CoSi/ZnTe (001) contact by r2SCAN meta-GGA → interface energy per unit area 1.78 J/m2